Within SevenNet-l3i5+D3(BJ) (machine-learned potential), CaSn₂N₂ (R-3m) (remark: doubtful: it relaxed to a cell whose proportions differ from the given one's by over 8%) is found to have an atomic volume of 16.1 Å3/atom.
Within DFT-HSE06, Cd₃Hg₂Zn₃S₈ (P3m1) (-2% isotropic strain within the (0001) plane) is found to have an a-axis length of 3.956 Å, a lattice constant c of 27.03 Å, a ρ of 5.399 g/cm3, an average distance from each atom to its closest neighbor of 2.431 Å, a shortest Cd–X distance (X in the first shell) of 2.499 Å and a first-shell Cd bond distance (max.) of 2.530 Å.
Within DFT-HSE06, Hf₂N₂Se (Immm) is found to have a calculated minimum direct band gap of 2.916 eV.
HfAuZn₂ (F-43m) was studied in DFT (LDA), where its formation energy equals -0.33 eV/atom.
Within MACE-MPA-0 (machine-learned potential), LiZn₂GaS₄ (I-42m) (at 5 GPa) is found to have an atomic volume of 18.9 Å3/atom.
IrGe (P4/nmm) (lattice fixed to that of NiGe) was studied in r2SCAN+rVV10, where its mean density of states in a window of roughly ±0.2 eV centred on E_F equals 0.665 states/eV per atom and its average v_F equals 4.726 10⁵ m/s.
Ca4Au4AsP3 (Imm2) was studied in DFT-r2SCAN, where its atomic volume equals 21.2 Å3/atom.
Within DFT-PBEsol, rock-salt TiC (-0.75% [001] uniaxial strain) (remark: without LO-TO splitting) is found to have a highest optical phonon frequency at Γ of 560 cm-1.
HgP₂ (I4₁22) was studied in DFT-r2SCAN, where its ρ equals 6.422 g/cm3, its average distance from each atom to its closest neighbor equals 2.345 Å, its a-axis length equals 7.735 Å, its lattice constant c equals 4.538 Å and its average Hg-site bond length (4 nearest neighbors) equals 2.646 Å.
Within DFT-r2SCAN, SrMgCu₂As₂ (P-3m1) is found to have a bulk modulus B of 71 GPa.
Within DFT (LDA), HgGaSTe (P-3m1) is found to have an atomic volume of 24.1 Å3/atom.
Within rVV10, ZrSn2S2Se4 (P3m1) (+1.2% uniaxial strain along [0001]) is found to have a strain energy of 0.355 meV per atom and an axial stress under uniaxial loading (tensile positive) of 0.363 GPa.
Within r2SCAN+SOC, Nb2Cu3 (Immm) (on the lattice of Nb2Pd3) is found to have a mean density of states in a window of roughly ±0.2 eV centred on E_F of 0.770 states/eV per atom.
Within DFT-PBEsol, La₂S₃ (P-3m1) is found to have a minimum optical phonon frequency ω_min at the Γ point (imaginary modes negative) of 79.97 cm-1, a mean electronic dielectric constant ε_∞ of 7.326, an orientationally averaged refractive index in the long-wavelength limit of 2.707 and a refractive index difference n_e − n_o of -0.021. Experiment gives La2S3 (phase not stated) a refractive index of 2.85 (at 589 nm). Experiment gives La2S3 (γ, Th3P4-defect structure, I-43d) an electronic permittivity of 7.
LaYPdZn (F-43m) was studied in DFT-r2SCAN, where its mean density of states in a window of roughly ±0.2 eV centred on E_F equals 0.613 states/eV per atom, its average v_F equals 4.368 10⁵ m/s, its polarization-averaged intraband plasma energy equals 4.090 eV and its direction-averaged ρλ equals 15.63 10⁻¹⁶ Ω m².
Ba₄BiCl₅ (Immm) was studied in DFT-PBEsol, where its bulk modulus B equals 26 GPa.
Cu₆GaGe (P-6m2) was studied in DFT-PBEsol, where its minimum optical phonon frequency ω_min at the Γ point (imaginary modes negative) equals 102.5 cm-1, its 300 K lattice-scattering resistivity in the basal plane equals 7.258 uOhm cm, its phonon-limited resistivity along the c axis at room temperature equals 5.710 uOhm cm, its dimensionless electron–phonon coupling λ_el-ph equals 0.299 and its electronic mean free path ℓ at room temperature equals 13.37 nm.
Within AM05, La₃LuNa₄O₄ (I4mm) is found to have a mean density of states in a window of roughly ±0.4 eV centred on E_F of 0.454 states/eV per atom.
Within DFT-PBEsol, Sr₂LaNi (P4mm) is found to have a calculated E_g of 0.00 eV.
Au₂In₃Ag (P-4m2) was studied in DFT-r2SCAN, where its ρ equals 10.25 g/cm3, its average distance from each atom to its closest neighbor equals 2.809 Å, its a-axis length equals 4.595 Å, its lattice constant c equals 6.493 Å and its average Ag-site bond length (4 nearest neighbors) equals 2.825 Å.
Cd2Si2P3Sb (C2) was studied in DFT-PBEsol, where its calculated minimum direct band gap equals 0.757 eV.
Within MS1, Al₂PSb (R3m) (-3% isotropic strain within the (10-10) plane) is found to have a strain energy of 21.05 meV per atom and an average in-plane normal stress (+ tensile, − compressive) of -4.618 GPa.
Within DFT-HSE06, epsilon-TaN (P-62m) is found to have a minimum optical phonon frequency ω_min at the Γ point (imaginary modes negative) of 154.0 cm-1.
Ga5P3AsSb (R3m) was studied in DFT-PBEsol, where its C44 equals 38.07 GPa, its Poisson's ratio ν_H in the Hill approximation equals 0.257, its hardness (Vickers, empirical estimate) equals 6.240 GPa, its polycrystalline longitudinal sound velocity equals 5.143 km/s, its transverse elastic wave velocity in the polycrystal equals 2.942 km/s and its Θ_D (elastic) equals 346.3 K.
ZrIn2Ga (P4/mmm) was studied in BEEF-vdW, where its mean density of states in a window of roughly ±0.2 eV centred on E_F equals 0.405 states/eV per atom and its average v_F equals 6.408 10⁵ m/s.
Be2Si2P3Sb (C2) was studied in HISS+SOC, where its calculated E_g equals 1.60 eV.
SbTaO4 (Cmc21) was studied in DFT-PBEsol (remark: without LO-TO splitting), where its highest optical phonon frequency at Γ equals 894 cm-1.
PtNiCu₂Al₄ (Pmmm) was studied in DFT-r2SCAN, where its mean density of states in a window of roughly ±0.2 eV centred on E_F equals 0.222 states/eV per atom.
In₄AlSb₅ (R3m) was studied in DFT-r2SCAN, where its ρ equals 5.347 g/cm3, its average distance from each atom to its closest neighbor equals 2.784 Å, its a-axis length equals 4.581 Å, its lattice constant c equals 56.13 Å and its average Sb-site bond length (4 nearest neighbors) equals 2.806 Å.
InCu₂Sn₄ (R-3m) (lattice fixed to that of AgCu₂Sn₄) was studied in DFT-r2SCAN (remark: without LO-TO splitting), where its highest optical phonon frequency at Γ equals 175 cm-1.
PtTeO3 (P21/m) was studied in mBJ, where its hole effective mass m_h* harmonically averaged over directions equals 1.802 m₀.
Within DFT-HSE06, Sn₂MnTe₄ (C2/m) (remark: doubtful: it relaxed to a cell whose proportions differ from the given one's by over 8%) is found to have a maximum site-projected spin moment of 4.681 μ_B.